First-principles data

crystal & symmetry & system & functional & remark & specific surface energy [J m⁻²] \\
\hline
(011) Cu$_{4}$ZnAl surface & Amm2 & - & r2SCAN & - & 1.6 \\
(001) SiAs$_{2}$ surface & Pnma & - & r2SCAN & - & 0.0 \\
(01$\bar{1}$1) CuAlS$_{2}$ surface & P3m1 & - & r²SCAN+rVV10 & may be polar & 0.6 \\
(001) Zn$_{2}$SiS$_{4}$ surface & Pnma & - & r²SCAN+rVV10 & - & 0.5 \\
(100) Y$_{2}$W$_{2}$O$_{7}$ surface & I4$_{1}$/a & - & r²SCAN+U & - & 1.5 \\
Fe3CoAlSi3 & R3 & (0001) surface & r2SCAN & - & 2.4 \\
CuZnGaO2(SO4) & Cc & (110) surface & r2SCAN & may be polar & 0.3 \\
CsBiMo2O8 & Pccm & (011) surface & r2SCAN & - & 0.2 \\
Tl2C2O4 & Pbam & (011) surface & r²SCAN+rVV10 & - & 0.3 \\
(210) HgSi$_{2}$O$_{4}$ surface & F$\bar{4}$3m & - & r2SCAN & perhaps lowered by a distortion & 1.2 \\
(110) RbBaCuSnSe$_{4}$ surface & I$\bar{4}$ & - & r2SCAN & - & 0.3 \\
Pb15PdS32 & I4 & (103) surface & r2SCAN & - & 0.3 \\
(1$\bar{1}$2) ordered Ge$_{0.75}$Si$_{1.25}$B$_{5}$ surface & P1 & - & r2SCAN & may be polar & 2.5 \\
(110) Sc$_{6}$Ta$_{2}$C$_{7}$ surface & Fm$\bar{3}$m & - & r2SCAN & - & 1.9 \\
(21$\bar{3}$0) SrZn$_{5}$ surface & P6/mmm & - & r2SCAN & - & 1.0 \\
(201) ZrNiSi surface & Pnma & spin-unpolarized & r2SCAN & - & 2.3 \\
(100) Rb$_{3}$BAs$_{2}$ surface & C2/c & - & r²SCAN+rVV10 & - & 0.3 \\
Ba4Hf3Nb4O15 & P4/mmm & (001) surface, another cut & r2SCAN & - & 1.2 \\
K2TiO2(O2) & C2/c & (10-1) surface & r2SCAN & - & 0.5 \\
(01$\bar{1}$5) NiAlSi surface & R$\bar{3}$m & spin-unpolarized & r2SCAN & - & 1.8 \\
(100) BiBeB$_{3}$O$_{7}$ surface & Pc & - & r2SCAN & - & 1.1 \\
(101) Li$_{6}$MgTe$_{4}$ surface & P4$_{2}$/nmc & - & r2SCAN & - & 0.3 \\
(20$\bar{2}$1) NiAs-type TiAs surface & - & - & r2SCAN & - & 1.4 \\
(001) stannite-type Cu$_{2}$MgSnS$_{4}$ surface & - & - & r²SCAN+rVV10 & may be polar & 1.2 \\